Calculated properties

Calculations on Cl6 Li2 Na1 Rh1 (R3) with r2SCAN meta-GGA yield a hole effective mass in the ab plane of 3.9 m₀ and a hole effective mass along [001] of 3.1 m₀.
Calculations on C8H10K2O10 (P21/c) with r2SCAN+rVV10 yield a hole effective mass m_h* at 16° from the (001) normal of 8.3 m₀ and an effective mass of holes in the b direction of 30 m₀.